Calculated properties

We ran HSE06 hybrid DFT on the (10-1) surface of MnGe2F6 in P21/c (ending in F over F and F, from the bulk band edges) and found that its CBM depth below vacuum is 1.78 eV.